{"formula": "Pd5GaP(112) slab", "sg": "P4/mmm, no. 123", "xc": "PET-MAD, on structures that it relaxed and DFT didn't", "remark": "on (112), next to Pd", "activation energy for dissociative chemisorption of CH4(g) (ML potential energies and geometries) [eV]": 0.71, "dissociation barrier of adsorbed CH4 (MLIP, on MLIP-relaxed structures) [eV]": 0.90, "MLIP transition-state energy for CH4 dissociation on MLIP-relaxed structures [eV]": 0.71, "CH4 dissociation final-state energy E_FS (adjacent fragments, ML potential energies and geometries) [eV]": 0.34}
{"formula": "AlV3O9(100) slab", "sg": "C2/c, no. 15", "xc": "PET-MAD, on structures that it relaxed and DFT didn't", "remark": "on (100), C next to Al, H to Al and O", "activation energy for dissociative chemisorption of CH4(g) (ML potential energies and geometries) [eV]": 1.18, "dissociation barrier of adsorbed CH4 (MLIP, on MLIP-relaxed structures) [eV]": 1.53, "MLIP transition-state energy for CH4 dissociation on MLIP-relaxed structures [eV]": 1.18}
{"formula": "CrCoPt2(111) slab", "sg": "P4/mmm, no. 123", "xc": "PET-MAD, on structures that it relaxed and DFT didn't", "remark": "on (111), C next to Cr, H to Cr and Pt", "activation energy for dissociative chemisorption of CH4(g) (ML potential energies and geometries) [eV]": 0.22, "dissociation barrier of adsorbed CH4 (MLIP, on MLIP-relaxed structures) [eV]": 0.49, "MLIP transition-state energy for CH4 dissociation on MLIP-relaxed structures [eV]": 0.22}
{"formula": "CaLaCrMoO6(010) slab", "sg": "Pc, no. 7", "xc": "PET-MAD, on structures that it relaxed and DFT didn't", "remark": "on (010), C next to Cr, H to Cr and O", "activation energy for dissociative chemisorption of CH4(g) (ML potential energies and geometries) [eV]": 1.05, "dissociation barrier of adsorbed CH4 (MLIP, on MLIP-relaxed structures) [eV]": 1.42, "MLIP transition-state energy for CH4 dissociation on MLIP-relaxed structures [eV]": 1.05}
{"formula": "Sr2Pt7In12(21-31) slab", "sg": "P-6, no. 174", "xc": "PET-MAD, on structures that it relaxed and DFT didn't", "remark": "on the Pt2In side of (21−31), next to Pt", "activation energy for dissociative chemisorption of CH4(g) (ML potential energies and geometries) [eV]": 0.95, "dissociation barrier of adsorbed CH4 (MLIP, on MLIP-relaxed structures) [eV]": 1.26, "MLIP transition-state energy for CH4 dissociation on MLIP-relaxed structures [eV]": 0.95, "CH4 dissociation final-state energy E_FS (adjacent fragments, ML potential energies and geometries) [eV]": 0.32}
{"formula": "CoPt3(111) slab", "sg": "Pm-3m, no. 221", "xc": "PET-MAD, on structures that it relaxed and DFT didn't", "remark": "on (111), C next to Co, H to Co and Pt", "activation energy for dissociative chemisorption of CH4(g) (ML potential energies and geometries) [eV]": 0.27, "dissociation barrier of adsorbed CH4 (MLIP, on MLIP-relaxed structures) [eV]": 0.41, "MLIP transition-state energy for CH4 dissociation on MLIP-relaxed structures [eV]": 0.27}
{"formula": "Zr2Zn3Al(0001) slab", "sg": "R-3m, no. 166", "xc": "PET-MAD, on structures that it relaxed and DFT didn't", "remark": "on the Zr side of (0001), next to Zr", "activation energy for dissociative chemisorption of CH4(g) (ML potential energies and geometries) [eV]": 0.26, "dissociation barrier of adsorbed CH4 (MLIP, on MLIP-relaxed structures) [eV]": 0.80, "MLIP transition-state energy for CH4 dissociation on MLIP-relaxed structures [eV]": 0.26}